DFT results

| formula | symmetry | theory | result |
|---|---|---|---|
| Sm3InN | Pm-3m | DFT (r2SCAN) | Sm RMS displacement per axis at 298 K 0.083 angstrom; In RMS displacement per axis at 298 K 0.088 angstrom; N RMS displacement per axis at 298 K 0.076 angstrom |
| ZnNiP2O7 | P-1 | r2SCAN+U | Zn RMS displacement per axis at 298 K 0.086 angstrom; Ni RMS displacement per axis at 298 K 0.074 angstrom; P RMS displacement per axis at 298 K 0.064 angstrom; O RMS displacement per axis at 298 K 0.083 angstrom |
| kilchoanite (Ca3O7Si2) | - | DFT (r2SCAN) | Ca RMS displacement per axis at 298 K 0.085 angstrom; Si RMS displacement per axis at 298 K 0.070 angstrom; O RMS displacement per axis at 298 K 0.089 angstrom |
| Si64Zn | No. 215 | DFT (r2SCAN) | Zn RMS displacement per axis at 298 K 0.100 angstrom; Si RMS displacement per axis at 298 K 0.077 angstrom |
| Li3Sr2C6O6N6F | P63/m | DFT (r2SCAN) | Li RMS displacement per axis at 298 K 0.122 angstrom; Sr RMS displacement per axis at 298 K 0.096 angstrom; C RMS displacement per axis at 298 K 0.084 angstrom; O RMS displacement per axis at 298 K 0.104 angstrom; N RMS displacement per axis at 298 K 0.094 angstrom; F RMS displacement per axis at 298 K 0.098 angstrom |
| Ag6F8Mg | No. 148 | DFT (r2SCAN) | Ag RMS displacement per axis at 298 K 0.141 angstrom; Mg RMS displacement per axis at 298 K 0.101 angstrom; F RMS displacement per axis at 298 K 0.142 angstrom |
| Al2Hf3 | No. 136 | DFT (r2SCAN) | Hf RMS displacement per axis at 298 K 0.076 angstrom; Al RMS displacement per axis at 298 K 0.077 angstrom |
| CuScSe2 | No. 12 | DFT (r2SCAN) | Cu RMS displacement per axis at 298 K 0.115 angstrom; Sc RMS displacement per axis at 298 K 0.094 angstrom; Se RMS displacement per axis at 298 K 0.089 angstrom |
| C2Y | No. 12 | DFT (r2SCAN) | Y RMS displacement per axis at 298 K 0.070 angstrom; C RMS displacement per axis at 298 K 0.080 angstrom |
| MgO4PtZn | No. 74 | DFT (r2SCAN) | Mg RMS displacement per axis at 298 K 0.071 angstrom; Zn RMS displacement per axis at 298 K 0.076 angstrom; Pt RMS displacement per axis at 298 K 0.052 angstrom; O RMS displacement per axis at 298 K 0.070 angstrom |
| K2Ni3S4 | No. 70 | DFT (r2SCAN) | K RMS displacement per axis at 298 K 0.157 angstrom; Ni RMS displacement per axis at 298 K 0.113 angstrom; S RMS displacement per axis at 298 K 0.121 angstrom |
| orthorhombic SnTi3 | - | DFT (r2SCAN) | Ti RMS displacement per axis at 298 K 0.082 angstrom; Sn RMS displacement per axis at 298 K 0.073 angstrom |
| CuF6Sn | No. 15 | DFT (r2SCAN) | Cu RMS displacement per axis at 298 K 0.097 angstrom; Sn RMS displacement per axis at 298 K 0.086 angstrom; F RMS displacement per axis at 298 K 0.120 angstrom |
| K2O4Zn3 | No. 15 | DFT (r2SCAN) | K RMS displacement per axis at 298 K 0.124 angstrom; Zn RMS displacement per axis at 298 K 0.091 angstrom; O RMS displacement per axis at 298 K 0.099 angstrom |
| CaRe3(OH)3S4·3H2O | No. 147 | r2SCAN+rVV10 | Ca RMS displacement per axis at 298 K 0.105 angstrom; Re RMS displacement per axis at 298 K 0.082 angstrom; O RMS displacement per axis at 298 K 0.137 angstrom; H RMS displacement per axis at 298 K 0.195 angstrom; S RMS displacement per axis at 298 K 0.101 angstrom |
| Ag6F12Zn | No. 148 | DFT (r2SCAN) | Ag RMS displacement per axis at 298 K 0.119 angstrom; Zn RMS displacement per axis at 298 K 0.097 angstrom; F RMS displacement per axis at 298 K 0.145 angstrom |
| B6Ba2O12Pb | No. 167 | DFT (r2SCAN) | Ba RMS displacement per axis at 298 K 0.114 angstrom; Pb RMS displacement per axis at 298 K 0.112 angstrom; B RMS displacement per axis at 298 K 0.115 angstrom; O RMS displacement per axis at 298 K 0.134 angstrom |
| double perovskite Ca2GaO6Ta | - | DFT (r2SCAN) | Ca RMS displacement per axis at 298 K 0.082 angstrom; Ga RMS displacement per axis at 298 K 0.059 angstrom; Ta RMS displacement per axis at 298 K 0.053 angstrom; O RMS displacement per axis at 298 K 0.077 angstrom |
| Cu2NiO4Sn | No. 10 | r2SCAN+U | Cu RMS displacement per axis at 298 K 0.111 angstrom; Ni RMS displacement per axis at 298 K 0.070 angstrom; Sn RMS displacement per axis at 298 K 0.064 angstrom; O RMS displacement per axis at 298 K 0.076 angstrom |
| LiRuIn2 | Fm-3m | DFT (r2SCAN) | Li RMS displacement per axis at 298 K 0.125 angstrom; Ru RMS displacement per axis at 298 K 0.091 angstrom; In RMS displacement per axis at 298 K 0.087 angstrom |
| AuBa2Bi | No. 225 | r2SCAN+rVV10 | Ba RMS displacement per axis at 298 K 0.127 angstrom; Au RMS displacement per axis at 298 K 0.195 angstrom; Bi RMS displacement per axis at 298 K 0.118 angstrom |
| FeO4Sb | No. 65 | r2SCAN+U | Fe RMS displacement per axis at 298 K 0.062 angstrom; Sb RMS displacement per axis at 298 K 0.052 angstrom; O RMS displacement per axis at 298 K 0.072 angstrom |
| CoI12Tb7 | No. 148 | r2SCAN+rVV10 | Tb RMS displacement per axis at 298 K 0.109 angstrom; Co RMS displacement per axis at 298 K 0.092 angstrom; I RMS displacement per axis at 298 K 0.136 angstrom |
| colquiriite-type CaF6LiNi | - | r2SCAN+U | Li RMS displacement per axis at 298 K 0.124 angstrom; Ca RMS displacement per axis at 298 K 0.093 angstrom; Ni RMS displacement per axis at 298 K 0.084 angstrom; F RMS displacement per axis at 298 K 0.116 angstrom |